formula, theory, remark, result
amorphous La₀.₅Nb₀.₅O₂, r2SCAN with HSE06's shift, a learned potential made the glass, calculated optical band gap Eg from the Tauc plot 4.60 eV; refractive index at a wavelength of 633 nm 2.098
amorphous Hf41Zr30Ba17Al12 oxynitride with 25% N, r2SCAN with HSE06's shift, a learned potential made the glass, calculated optical band gap Eg from the Tauc plot 3.70 eV; refractive index at a wavelength of 633 nm 2.194
amorphous Ta₀.₆Ba₀.₄O₁.₉, r2SCAN with HSE06's shift, a learned potential made the glass, calculated optical band gap Eg from the Tauc plot 5.09 eV; refractive index at a wavelength of 633 nm 1.919
amorphous Si44Se56, r2SCAN with HSE06's shift, "a learned potential made the glass; this method failed a lab check: Tauc gap, between like materials", calculated optical band gap Eg from the Tauc plot 2.20 eV
amorphous Al₀.₆₉Si₀.₂₃Ca₀.₀₈O₁.₅₇₅, r2SCAN with HSE06's shift, a learned potential made the glass, calculated optical band gap Eg from the Tauc plot 5.97 eV; refractive index at a wavelength of 633 nm 1.629
amorphous Si₀.₂₉Sr₀.₂₇B₀.₂₄Ti₀.₂O₁.₆₁, r2SCAN with HSE06's shift, a learned potential made the glass, calculated optical band gap Eg from the Tauc plot 4.28 eV; refractive index at a wavelength of 633 nm 1.722
amorphous Hf₀.₅₅Nb₀.₃₉La₀.₀₆O₂.₁₆₅, r2SCAN with HSE06's shift, a learned potential made the glass, calculated optical band gap Eg from the Tauc plot 4.36 eV; refractive index at a wavelength of 633 nm 2.143
amorphous La₀.₄₁Al₀.₃₅Hf₀.₂₄O₁.₆₂, r2SCAN with HSE06's shift, a learned potential made the glass, calculated optical band gap Eg from the Tauc plot 5.61 eV; refractive index at a wavelength of 633 nm 1.949
amorphous Sn₀.₄₆In₀.₂₇Al₀.₁₆Zn₀.₁₁O₁.₆₇₅, r2SCAN with HSE06's shift, a learned potential made the glass, calculated optical band gap Eg from the Tauc plot 2.39 eV; refractive index at a wavelength of 633 nm 2.033
amorphous Al37Hf35Zr28 oxide, r2SCAN with HSE06's shift, a learned potential made the glass, calculated optical band gap Eg from the Tauc plot 5.45 eV; refractive index at a wavelength of 633 nm 1.990
"amorphous hafnium aluminum oxynitride (Al/(Hf+Al) = 0.07, N/(N+O) = 0.31)", r2SCAN with HSE06's shift, a learned potential made the glass, calculated optical band gap Eg from the Tauc plot 3.56 eV; refractive index at a wavelength of 633 nm 2.334
"amorphous hafnium zirconium oxynitride (Zr/(Hf+Zr) = 0.46, N/(N+O) = 0.5)", r2SCAN with HSE06's shift, a learned potential made the glass, calculated optical band gap Eg from the Tauc plot 2.91 eV; refractive index at a wavelength of 633 nm 2.565
amorphous Sb₀.₅₆Te₀.₁₉S₀.₂₅, r2SCAN with HSE06's shift, "a learned potential made the glass; this method failed a lab check: Tauc gap, between like materials", calculated optical band gap Eg from the Tauc plot 0.452 eV
amorphous Zr₀.₅Y₀.₃₁Al₀.₁₉O₁.₇₅, r2SCAN with HSE06's shift, a learned potential made the glass, calculated optical band gap Eg from the Tauc plot 5.34 eV; refractive index at a wavelength of 633 nm 2.031
amorphous Si60B26Sr14 oxide, r2SCAN with HSE06's shift, a learned potential made the glass, calculated optical band gap Eg from the Tauc plot 7.19 eV; refractive index at a wavelength of 633 nm 1.506
amorphous Al79Hf21 oxynitride with 47% N, r2SCAN with HSE06's shift, a learned potential made the glass, calculated optical band gap Eg from the Tauc plot 4.07 eV; refractive index at a wavelength of 633 nm 2.018
amorphous Hf₀.₈₃Al₀.₁₇O₁.₉₂, r2SCAN with HSE06's shift, a learned potential made the glass, calculated optical band gap Eg from the Tauc plot 5.51 eV; refractive index at a wavelength of 633 nm 2.049
amorphous Al92Y8 oxynitride with 27% N, r2SCAN with HSE06's shift, a learned potential made the glass, calculated optical band gap Eg from the Tauc plot 4.77 eV; refractive index at a wavelength of 633 nm 1.825
amorphous Ge₀.₃₈Sb₀.₂₃Se₀.₃₉, r2SCAN with HSE06's shift, "a learned potential made the glass; this method failed a lab check: Tauc gap, between like materials", calculated optical band gap Eg from the Tauc plot 0.766 eV
"amorphous hafnium aluminum oxynitride (Al/(Hf+Al) = 0.11, N/(N+O) = 0.25)", r2SCAN with HSE06's shift, a learned potential made the glass, calculated optical band gap Eg from the Tauc plot 3.95 eV; refractive index at a wavelength of 633 nm 2.261
"amorphous silicon aluminum calcium oxynitride (Al/(Si+Al+Ca) = 0.23, Ca/(Si+Al+Ca) = 0.14, N/(N+O) = 0.17)", r2SCAN with HSE06's shift, a learned potential made the glass, calculated optical band gap Eg from the Tauc plot 5.85 eV; refractive index at a wavelength of 633 nm 1.656
"amorphous aluminum silicon oxynitride (Si/(Al+Si) = 0.45, N/(N+O) = 0.28)", r2SCAN with HSE06's shift, a learned potential made the glass, calculated optical band gap Eg from the Tauc plot 5.19 eV; refractive index at a wavelength of 633 nm 1.740
amorphous Al₀.₇₇P₀.₂₃O₁.₇₃, r2SCAN with HSE06's shift, a learned potential made the glass, calculated optical band gap Eg from the Tauc plot 6.26 eV; refractive index at a wavelength of 633 nm 1.616
amorphous Ge₀.₃₇Sb₀.₀₇Se₀.₁₃S₀.₄₃, r2SCAN with HSE06's shift, "a learned potential made the glass; this method failed a lab check: Tauc gap, between like materials", calculated optical band gap Eg from the Tauc plot 1.35 eV